{"formula": "WC", "sg": "P-6m2", "case": "interstitial Ge", "xc": "PBEsol on r²SCAN geometries", "remark": "not checked against measurements; it pushes an atom of C off its site", "solution energy (against bulk Ge) [eV]": 8.57}